Simulation summary

compound  symmetry  method  remark  top optical phonon [cm-1]
LaPtSn3  I4mm  PBEsol  without LO-TO splitting  201